GW (G0W0@HSE06) predicts that Cd₂AlBiO₆ [No. 146] has a computed gap between filled and empty levels of 2.454 eV.

DFT (r2SCAN) gives a neutral S-on-Au antisite in AuCu2AlS4 [I-42m] (32-atom cell) a density of states within about 0.4 eV of the Fermi level of 0.592 states/eV per atom.

r2SCAN+D4+SOC predicts that a neutral Te-on-Se antisite defect (Te_Se) in K₂Li₂SeTe [No. 99] (48-atom host supercell, chemical potentials taken from the elemental phases) (remark: doubtful: it includes the strain energy of another functional's geometry) has a defect formation energy of 0.39 eV.

PET-OMat-S (machine-learned potential) gives Co₇Ni₂ [No. 162] a bulk modulus of 167 GPa.

DFT-PBEsol gives the (001) surface of B19 MoRh [Pmma] (9.6 Å film) a density of states within about 0.2 eV of the Fermi level of 1.034 states/eV per atom.

DFT (r2SCAN) predicts that YLuN2 [P-3m1] has a lattice constant a of 3.411 Å and a lattice constant c of 16.71 Å.

DFT-PBEsol gives La₂CoPtGe₄(010) [No. 38] (10.7 Å thick) a work function of 3.78 eV.

rVV10 gives a sheet of Sn2ZnO3 [Pmmn] (1 layer) an ionization potential of 5.37 eV.